DFT results

| Formula | Space group | System | Functional | Remark | Energy per atom referenced to the P-3m1-ordered phase with 33% unlike pairs [meV per atom] |
|---|---|---|---|---|---|
| In3AsSb2 | P-3m1 | P3m1 order with 17% unlike pairs | DFT (LDA) | doubtful: it includes the strain energy of another functional's geometry | 0.708 |
| Sr2YO3 | P-3m1 | P3m1-ordered, unlike-pair fraction 33% | RPA@r2SCAN | - | 0.031 |